When the reaction O-[C3H9Si]* + HfCl4 → O-HfCl3* + [C3H9Si]Cl at a full inhibitor layer of (dimethylamino)trimethylsilane (bound by SiMe3(NMe2) + H* → SiC3H9* + C2H7N; 2.7 per nm²), less one molecule per cell, on non-crystalline Al₂O₃ with 7.2 surface OH groups per square nanometer (1.11 nm² of surface per supercell) is calculated with HSE06-D3(BJ)//r²SCAN+rVV10 (remark: not checked against measurements; one patch of a glass that a learned potential made; the slab has a lower form), the apparent barrier (transition state vs. separated reactants) is -0.15 eV, the reaction barrier from the adsorbed state is 1.85 eV, the final-state energy with products adsorbed, relative to reactants at infinite separation is -1.54 eV and the reaction energy from the separated reactants to the separated products is -0.60 eV.
We ran r²SCAN+rVV10 on the reaction [C11H19O2]* + Ru(EtCp)2 → EtCp* + [C11H19O2]Ru(EtCp)* (Ru(EtCp)2 = bis(ethylcyclopentadienyl)ruthenium) at a full inhibitor layer of 2,2,6,6-tetramethyl-3,5-heptanedione (enol) (bound by Hthd → C11H19O2* + ½ H2; 1.9 per nm²) on clean Ru(0001) (1.57 nm² of surface per supercell) (remark: not checked against measurements; from a constrained structure, not a true saddle) and found that its apparent barrier (transition state vs. separated reactants) is 5.84 eV and its reaction barrier from the adsorbed state is 6.49 eV.